At the HSE06 level, tetragonal ZnGeN2 (zinc germanium nitride) (No. 122) (temperature: 300) shows a component of the lattice thermal conductivity tensor along c at room temperature (DFT-HSE06, BTE) of 70.60 W m⁻¹ K⁻¹.
According to r²SCAN+D4 with the gap of HSE06, with independent particles, trigonal Ag4Li2Te3 (No. 164) has an extinction coefficient k of the film at 248 nm of 1.99 and a 248 nm refractive index (RI) of the film of 2.84.
At the r²SCANh level, orthorhombic GaLuRbCsO4 (No. 29) shows an atomic volume of 19.2 Å³/atom.
At the PBE0 level, cubic NbGaSr2O6 (No. 225) shows an ε∞ of 4.13, a lowest optical phonon frequency at Γ of -94 cm⁻¹ and a maximum zone-center phonon frequency with LO-TO splitting of 868 cm⁻¹.
At the r2SCAN level, a (2 1 0)-oriented surface of cubic AgLiSb (No. 216) shows a surface energy of 0.56 J m⁻².
According to phonons alone in r²SCAN, at 300 K, monoclinic RhSr3 (No. 12) has an electron mean free path λ at room temperature (r2SCAN) of 14.4 nm.
At the r2SCAN level, monoclinic LaSeS (No. 14) shows a computed Eg (direct) of 1.21 eV.
According to HSE06, orthorhombic Na2Si2S5 (No. 63) has a computed Eg (direct) of 4.53 eV.
According to r²SCAN's bands fitted to HSE06's (with spin-orbit coupling), monoclinic HfTeSe (No. 10) (temperature: 300, bands: hse06, doping: 20) has a band gap Eg used in the calculation (HSE06 including spin–orbit interaction, overlap counted as negative) of -0.03 eV.
At the r2SCAN level, the (031) surface of BaO3 (Aea2) (remark: may be polar) shows a surface energy of 0.69 J m⁻².
According to linear response in r²SCAN, hexagonal BeNbSi (No. 194) (spin-orbit: if heavy) has a λep of 0.40.
According to r2SCAN, monoclinic ScBiSr2O6 (No. 14) has an E_f of -2.68 eV/atom.
At the r²SCAN+U level, monoclinic Ni2GdO4 (No. 14) (remark: the magnetic order is undecided) shows a largest atomic magnetic moment of 6.85 Bohr magnetons, a μ_0M_s of 0.00 T and a FM stabilisation energy against the most favourable competing order of -2.7 meV per magnetic atom.
According to r²SCAN+rVV10, triclinic MoVNaO6 (No. 1) has an E_f of -2.29 eV/atom.
According to r²SCAN+rVV10, K4Ag2InAlAs4 (I222) has a net spin moment of 0.00 Bohr magnetons per atom.
According to r²SCAN+rVV10, As2Se3 (Pnma) has an E_f of -0.10 eV/atom. When As2Se3 (phase not stated) is measured, the formation enthalpy is -24.5 kcal/mol (298 K).
According to rev-vdW-DF2, hexagonal Bi3Ca2Ba (No. 189) has an E_f of -0.83 eV/atom.
According to PBEsol, orthorhombic V5B2S2 (No. 64) has a modulus of elasticity in shear of 136 GPa and a Young's modulus of 338 GPa.
According to r²SCAN+U, Cu2ZnO4 (I41/amd) has an E_f of -0.88 eV/atom.
At the Boltzmann equation in PET-MAD, on a structure that the potential relaxed and DFT didn't level, AgAlO2 (R-3m) (temperature: 300) shows a relative coherence contribution to the lattice thermal conductivity at room temperature (BTE, machine-learned potential) of 0.35 %, a τ_4ph⁻¹/τ_tot⁻¹ for heat-carrying phonons at room temperature (machine-learned potential, Boltzmann equation) of 10.3 %, a MFP below which phonons contribute 50% of κ_lat at room temperature (ML potential, BTE) of 47.9 nm, a κ_lat (a axis, 300 K, MLIP-BTE) of 47.65 W m⁻¹ K⁻¹, a bb component of the lattice thermal conductivity tensor at room temperature (BTE with MLIP force constants) of 47.65 W m⁻¹ K⁻¹ and a lattice thermal conductivity along [001] at room temperature obtained by solving the BTE with MLIP force constants of 39.41 W m⁻¹ K⁻¹.
According to r²SCAN+U, monoclinic TiYO3 (No. 9) has an incompressibility of 144 GPa. As measured, TiYO3 (GdFeO3-type perovskite, Pnma) has a bulk modulus of 163 GPa (isothermal, from high-pressure compression).
At the r²SCAN+U level, triclinic VMgO3 (No. 2) shows a net spin moment of 0.00 Bohr magnetons per atom.
At the r2SCAN level, a (0 1 1)-oriented surface of orthorhombic Rh2LaNaO6 (No. 31) shows a surface energy of 1.24 J m⁻².
According to r2SCAN, tetragonal SnGe2Si (No. 122) (temperature: 300) has a r2SCAN Boltzmann-transport lattice thermal conductivity κl along the best-conducting direction at room temperature of 30.07 W m⁻¹ K⁻¹, a direction-averaged phonon thermal conductivity of the isotopically pure crystal at room temperature from the Boltzmann transport equation with r2SCAN of 33.07 W m⁻¹ K⁻¹, a proportion of heat-carrying phonon scattering due to four-phonon interactions in an r2SCAN BTE calculation at room temperature of 9.0 %, a thermal-conductivity-weighted median phonon mean free path at room temperature from r2SCAN BTE calculations of 402.6 nm, a κ_lat along the a axis at room temperature from the phonon Boltzmann equation in r2SCAN of 30.07 W m⁻¹ K⁻¹ and a κ_lat,b (300 K, BTE, r2SCAN) of 30.07 W m⁻¹ K⁻¹.
According to G₀W₀@r²SCAN, before the exciton, triclinic HgSi2O5 (No. 2) has a computed Eg (G0W0, no excitonic correction) of 6.82 eV.
According to r²SCAN+rVV10, a (1 0 -1)-oriented surface of triclinic SiNOF5 (No. 1) has a surface energy of 0.19 J m⁻².
According to B3LYP, In3TaSe4 (I-43m) has a computed Eg (direct) of 3.20 eV, a computed band-gap energy (incl. SOC) of 2.89 eV, a mass density of 5.09 g/cm3 and a ΔE vs. competing phases of 11 meV/atom.
At the r2SCAN level, cubic NiFe2Si (No. 216) shows an E_f of -0.30 eV/atom.
According to r2SCAN, orthorhombic OsRuLaB2 (No. 22) has a net spin moment of 0.00 Bohr magnetons per atom.
At the HSE06 level, trigonal CuBaAsSe3 (No. 147) shows a computed Eg (direct) of 2.30 eV.
At the a thermal average over PBEsol's bands (fitted to HSE06's, with spin-orbit coupling) level, orthorhombic B2AsP (No. 33) shows an n-type conductivity effective mass from HSE06 bands of 0.377 m_e.
At the r²SCAN+rVV10 level, triclinic Ba4Bi2Cd2O12 (No. 1) shows a modulus of elasticity in shear of 39 GPa and a Young's modulus of 104 GPa.